Computed values

Zn2VO(PO4)2 [I4cm]
functional: r2SCAN+U+rVV10
bulk modulus: 76 GPa

MoO4V2 [P4122, tetragonal]
functional: r2SCAN+U
bulk modulus: 184 GPa

CsF22Fe3Ti3 [P1, triclinic]
functional: r2SCAN+U
formation enthalpy: -3.17 eV per atom

BaIrNiO6Rb (10-14) surface [R-3m, rhombohedral]
functional: r²SCAN
surface energy per unit area: 0.70 J m-2

BiLi5O [P212121, orthorhombic]
functional: r²SCAN
mean atomic volume: 15.6 A^3/atom

Hg3O4S3 [Cmc21, orthorhombic]
functional: r2SCAN+rVV10
formation enthalpy: -0.88 eV per atom

Cd2O3Sr [Cmcm, orthorhombic]
functional: HSE
computed bandgap energy: 1.97 eV

BaMo2O6 [P-1, triclinic]
functional: r²SCAN
magnetic moment per atom: 0.00 μ_B/atom

K3Ti3N5 [Cmc21]
functional: HSE
formation enthalpy: -1.02 eV per atom

Na2BaSiO4 [I-42m]
functional: HSE
computed bandgap energy: 5.74 eV

Ag2BiGeO5 [P-1, triclinic]
functional: r2SCAN+rVV10
computed bandgap energy: 0.52 eV

Ba3ScRhBi4 [P-4m2]
functional: r²SCAN
mean atomic volume: 35.7 A^3/atom

Fe2O4Pb [I-4, tetragonal]
functional: HSE
maximum local magnetic moment: 3.74 μB
saturation magnetic polarisation J_s: 0.00 T
FM stabilisation energy against the most favourable competing order: -301 meV per magnetic atom

LaLuMg2 [Fm-3m, cubic]
functional: r²SCAN
mean atomic volume: 28.5 A^3/atom

BiInO3 [P-1]
functional: HSE
computed E_g^dir: 3.71 eV

Mn2P2Sr [I4/mmm, tetragonal]
functional: r2SCAN+rVV10
mass density: 4.43 g cm⁻³
ΔE vs. competing phases: -113 meV atom⁻¹
cohesion energy: 4.20 eV per atom

HfMnSb [F-43m]
functional: r²SCAN
maximum local magnetic moment: 2.54 μB
saturation magnetic polarisation J_s: 0.38 T
absolute value of the spin polarization at E_F: 98 %
FM stabilisation energy against the most favourable competing order: 77 meV per magnetic atom

Ru2Cu4Si [Cm]
functional: r²SCAN
computed bandgap energy: 0.00 eV

Mg4O5V [P-3m1, trigonal]
functional: r²SCAN
maximum local magnetic moment: 2.09 μB
saturation magnetic polarisation J_s: 0.00 T
FM stabilisation energy against the most favourable competing order: -407 meV per magnetic atom

Fe2Mn2Nb2Si5 [Ibam, orthorhombic]
functional: r²SCAN
shear modulus μ: 106 GPa
Young's modulus (Y): 263 GPa

CaMnO4Se [P-1, triclinic]
functional: r2SCAN+U
mass density: 4.02 g cm⁻³
ΔE vs. competing phases: 113 meV atom⁻¹

MoO7SbY [P-3, trigonal]
functional: r2SCAN+rVV10
magnetic moment per atom: 0.00 μ_B/atom

nickel oxide [P63/mmc, hexagonal]
functional: r2SCAN+U
formation enthalpy: -1.19 eV per atom
experiment: NiO (Fm-3m): formation enthalpy = -239.7 kJ/mol, or -1.242 eV/atom (298.15 K)

Al22CuFe11 [P4mm, tetragonal]
functional: r²SCAN
bulk modulus: 126 GPa